DFT results

| compound | space group | case | observed | functional | result |
|---|---|---|---|---|---|
| Sn$_{2}$Ru$_{8}$Ta$_{3}$Sc$_{3}$ | Pm-3m | - | - | r2SCAN+rVV10 | density 11.34 g/cm³; energy above competing phases -52 meV/atom; cohesive energy 6.76 eV/atom; states at Fermi level 0.07 per eV per atom |
| Hf$_{3}$C$_{2}$Sb$_{2}$ | P-3m1 | - | - | PBEsol | density 10.17 g/cm³; energy above competing phases -4 meV/atom; states at Fermi level 0.18 per eV per atom |
| Ga$_{2}$Ni$_{2}$YCa | P4mm | - | - | r2SCAN | density 5.55 g/cm³; energy above competing phases 57 meV/atom; cohesive energy 4.04 eV/atom; states at Fermi level 0.85 per eV per atom |
| HfScC$_{2}$ | R-3m | - | - | r2SCAN | density 8.13 g/cm³; energy above competing phases 128 meV/atom; cohesive energy 7.14 eV/atom; states at Fermi level 0.46 per eV per atom |
| moganite (silica) | - | - | SiO2 (hexagonal quartz-like): density = 2.65 g/cm³; SiO2 (phase not stated): cohesive energy = 445.8 kcal/mol (atomization energy per formula unit) | r2SCAN+rVV10 | density 2.74 g/cm³; energy above competing phases -377 meV/atom; cohesive energy 6.56 eV/atom |
| V$_{5}$S$_{9}$ | P-1 | - | - | r2SCAN | density 3.60 g/cm³; energy above competing phases 17 meV/atom; cohesive energy 4.67 eV/atom; states at Fermi level 0.23 per eV per atom |
| Sr2GeVO6 | I4/mmm | - | - | r2SCAN+U | density 5.81 g/cm³; energy above competing phases 47 meV/atom |
| Sn$_{2}$Zn$_{3}$Rb$_{2}$S$_{8}$ | C222 | - | - | r2SCAN | density 3.93 g/cm³; energy above competing phases 52 meV/atom; cohesive energy 3.30 eV/atom |
| InPdNiMg | F-43m | - | - | r2SCAN | density 8.12 g/cm³; energy above competing phases 53 meV/atom; cohesive energy 3.63 eV/atom; states at Fermi level 0.47 per eV per atom |
| CsTi2W7Si18N36 | P-6m2 | - | - | r2SCAN | density 4.91 g/cm³; energy above competing phases 33 meV/atom; cohesive energy 6.17 eV/atom; states at Fermi level 0.13 per eV per atom |
| Ga$_{2}$Hg$_{3}$S$_{6}$ | P2$_{1}$ | - | - | r2SCAN | density 5.89 g/cm³; energy above competing phases 26 meV/atom; cohesive energy 2.73 eV/atom |
| Pr$_{3}$AsO$_{6}$ | Pc | spin-unpolarized | - | r2SCAN | density 6.16 g/cm³ |